{"compound": "Ta on Ir(111) in pseudomorphic registry", "method": "rev-vdW-DF2", "remark": "the same calculation in r2SCAN+rVV10 missed its lab check on wetting", "formation energy per atom of monolayer 1 relative to the unstrained bulk metal (negative = wetting) [eV]": -0.07, "incremental formation energy per atom of layer 2 vs. unstrained bulk metal [eV]": 0.18, "incremental formation energy per atom of layer 3 vs. unstrained bulk metal [eV]": 0.39, "change in surface free energy from the first ML at 0 K, with the metal chemical potential set to the bulk metal [J/m^2]": -0.16, "monolayer binding energy per adatom, relative to atoms in vacuum, for the first ML (> 0 if bound) [eV]": 8.32, "burial energy per atom of the first monolayer, below the substrate's top layer [eV]": -0.97}
{"compound": "amorphous In-Ga oxide (In:Ga = 2:1)", "system": "O atom (bonded to 1 In and 2 Ga; 3.76 Å from the defect) at interstitial H (charge -1; as a hydroxyl; nearest metals Ga at 2.4 Å, In at 2.6 Å, In at 2.6 Å, Ga at 2.8 Å and In at 2.9 Å)", "method": "LAK on r2SCAN geometries", "remark": "such values missed their lab check; a learned potential made the glass; metals trap two of the electrons, and in HSE06 such forms are almost never as stable as charge +1", "C_Q(¹⁷O) [MHz]": 5.09}
{"compound": "Si0.5Ge0.5(100)-(2×1), with one Cl on each dimer atom versus amorphous SiO2 with 4.1 OH per nm²", "system": "initial uptake of BCl3 with no inhibitor, precursor at 10 Pa", "method": "transition-state theory on ωB97M-V//r2SCAN+rVV10 (no better than guessing on published processes)", "remark": "r2SCAN+rVV10 missed its lab check on sticking probabilities; first steps on ideal surfaces, not a film's selectivity; one patch of a glass that a learned potential made; the limits are for a further step that takes 1 s or no time; the slab has a lower form; this approach missed its lab check on selectivity", "lower bound on log10 of the ratio of the uptake rate on Cl-terminated SiGe to that on SiO₂ at 400 °C": -22.4, "lower bound on log10 of the ratio of the uptake rate on Cl-terminated SiGe to that on SiO₂ at 500 °C": -21.2, "lower bound on log10 of the ratio of the uptake rate on Cl-terminated SiGe to that on SiO₂ at 600 °C": -20.2, "upper bound on the difference in log10 uptake rate at 400 °C (Cl-terminated SiGe minus SiO₂)": -14.6, "upper bound on the difference in log10 uptake rate at 500 °C (Cl-terminated SiGe minus SiO₂)": -12.7, "upper bound on the difference in log10 uptake rate at 600 °C (Cl-terminated SiGe minus SiO₂)": -11.2}
{"compound": "Al₂O₃", "system": "aluminum recoil atom, corundum, CN = 6 (O), 190 atoms, 0 K, PKA direction [1 -0.81 -0.19 -0.49], 39° off a PKA-to-ligand vector, impact parameter b = 0.7 Å to Al 3.1 Å ahead", "method": "r2SCAN molecular dynamics", "maximum displacement of the primary knock-on atom after a recoil of 35.7 eV [Å]": 2.35, "maximum displacement of the primary knock-on atom after a recoil of 42.8 eV [Å]": 2.62, "maximum displacement of the primary knock-on atom after a recoil of 51.4 eV [Å]": 3.16, "maximum displacement of the primary knock-on atom after a recoil of 56.3 eV [Å]": 3.42, "maximum displacement of the primary knock-on atom after a recoil of 61.6 eV [Å]": 3.80}
{"compound": "reaction Ru(cymene)(chd)(g) + 32 H2O(g) → Ru(s) + 16 CO2(g) + 43 H2(g)", "system": "chd: 1,3-cyclohexadiene, cymene: p-cymene", "method": "ωB97M(2) with measured sublimation enthalpies", "remark": "the same calculation in ωB97M-V missed its lab check", "reaction enthalpy ΔH at T = 298 K [eV]": 13.90}
{"compound": "H-passivated GaN(0001) (2×2) surface with N adatoms", "system": "neutral O atom on N's site, 1.05 nm² supercell", "method": "r2SCAN+rVV10", "remark": "the polar slab has an unscreened field", "Bader charge of the O atom (in the second atomic layer) [e]": -1.35, "Bader charge of the O atom (in the fourth atomic layer) [e]": -1.35, "Bader charge of the O atom (in the sixth atomic layer) [e]": -1.35}
{"compound": "bare RuAl(110)", "system": "surface Ru atom (bonded to 2 H, 6 Al and 4 Ru; 0.1 Å above the adsorbate-free surface's top heavy atom) beside reacted CoCp2 (split into C10H8Co (on Ru) and 2 × H (on Ru)), coverage 1.00 per nm²", "method": "RPBE ΔSCF on r2SCAN+rVV10 geometries", "remark": "its lab check passed, but had no case like this; its calibration, in a metal, may not carry over; other products may be lower", "Fermi-referenced Ru 3d5/2 XPS binding energy calibrated to a single measured peak [eV]": 278.88}
{"compound": "InGaZnO4", "space_group": "P2/m", "system": "vacancy of Ga next to a vacancy of O, with its cations ordered, on the O site with 2 Ga + 2 Zn neighbours at a mean 1.99 Å, net spin 1 μB at charge 0 and 0 μB at charge -1", "method": "DD-r2SCAN", "remark": "such values missed their lab check", "E_rel (q = 0, from the q = -1 geometry) [eV]": 1.05, "electron–phonon coupling strength (Huang–Rhys factor) in charge state 0, from the geometry of charge state -1": 36, "effective mode energy in charge state 0, one-dimensional 0/-1 configuration coordinate [meV]": 25, "E_rel (q = -1, from the q = 0 geometry) [eV]": 1.35, "electron–phonon coupling strength (Huang–Rhys factor) in charge state -1, from the geometry of charge state 0": 40, "effective mode energy in charge state -1, one-dimensional 0/-1 configuration coordinate [meV]": 30}
{"compound": "hydrogen interstitial close to the amorphous HfO₂/amorphous Al₂O₃ interface", "system": "on the a-Al₂O₃ side, 1.4 Å from interface 2, bonds: 1 O at charge +1, 2 Hf at charge -1", "method": "r²SCAN", "remark": "one site in one model; the H stays a proton, with its electrons on the stack's own atoms; not converged with the cell's size; its depth differs with its charge; the same calculation in HSE06 missed its lab check", "effective electron correlation energy, U_eff, of the defect in charge state 0 [eV]": -2.68}
{"compound": "dried a-SiO₂ with strained, exposed Si atoms and 1.4 free OH groups per nm²", "system": "C atom (in C2H5O; bonded to 3 H and C) of reacted Si(OEt)4 (split into C6H15O3Si (on O) and C2H5O (on Si)), surface coverage 0.69 nm⁻²", "method": "r2SCAN on r2SCAN+rVV10 geometries", "remark": "one small patch, and a learned potential made the glass; the surface is metastable, as it has a lower form; other products may be lower", "ground-state q_Bader(C) [e]": 0.04, "net Bader charge of the core-ionized carbon atom, core-hole charge included [e]": -1.11, "extra electrons in the adsorbate's Bader volumes with the core hole relative to the ground state (overestimate of charge transfer)": 0.07}
{"compound": "gaseous InH3(NHMe2)", "system": "name: (dimethylamine)trihydridoindium", "method": "CCSD(T)//ωB97X-D3(BJ)", "remark": "not checked against measurements; the ion is at best metastable", "negative-ion vertical detachment energy (ion made up of loosely held fragments) [eV]": 1.43}
{"compound": "the gas-phase dissociative electron attachment e⁻ + RuMeF2 → RuF2 + CH3⁻", "method": "r2SCAN-D4//ωB97X-D3(BJ)", "remark": "not checked against measurements", "thermodynamic threshold (T = 0 K) [eV]": 2.19}
{"compound": "fcc Cu Σ3(111)[11̄0] symmetrical tilt grain boundary with Pt solute", "system": "Γ = 1/0.66 atoms/nm²", "method": "r²SCAN", "remark": "this method missed its lab check", "solute segregation energy to the lowest-energy site from a substitutional site in bulk Cu (negative if bound) [eV]": 0.02}
{"compound": "(1̄11)-oriented monoclinic HfO₂ after surface hydroxylation (2.3 × 10¹⁴ terminal and 2.3 × 10¹⁴ bridging OH groups/cm²)", "system": "surface O atom (bonded to 2 H and Hf; donating an H bond to Cl; 0.2 Å above the adsorbate-free surface's top heavy atom) beside intact adsorbed TiCl4, surface coverage 0.76 nm⁻²", "method": "HSE06 ΔSCF on r2SCAN+rVV10 geometries", "remark": "its lab check passed, but had no case like this; a bond of the surface opens", "O 1s BE (vs. E_vac of the adsorbate-free surface, one-point calibration to experiment) [eV]": 539.42, "binding energy offset of the oxygen 1s photoemission peak from the substrate's own peak [eV]": 4.23}
{"compound": "bare TiN(100)", "system": "RuO4 adsorbed on a full inhibitor layer of butylamine (bound by BuNH2 → C4H10N* + ½ H2; 5.6 per nm²), less one molecule per cell,, 1.78 nm² cell, gas at 10 Pa", "method": "transition-state theory on r2SCAN+rVV10", "remark": "not checked against measurements; the adsorbed precursor has a lower state, perhaps behind a barrier; with estimated vibrations", "log10 θeq of the intact molecule at 250 °C, neglecting reactions": 0.0}
{"compound": "SiMe3Cl adsorbed on hydroxylated wurtzite ZnO(10-10), with 3.0 terminal OH, 3.0 bridging OH and 3.0 H2O per nm²", "system": "coverage 0.75 per nm², intact", "method": "ωB97M-V//r2SCAN+rVV10", "remark": "not checked against measurements; at best metastable, as a reacted form is lower in r2SCAN+rVV10", "E_slab+ads − E_slab − E_ads,free [eV]": -0.55}